Calculated properties

monoclinic InVO$_4$ in C2/m, Ge$_{\mathrm{In}}$ center (site 2 of 2), 1 out of 4; DFT-PBEsol; calculated width of the largest electronic gap close to E$_F$ 2.169 eV; calculated gap between the highest occupied and lowest unoccupied levels 0.000 eV
BaLa3 in P4/mmm, (110) surface, 13.1 Å film; hybrid DFT (HSE06); DOS near E$_F$ (about ±0.2 eV) 1.451 states/eV per atom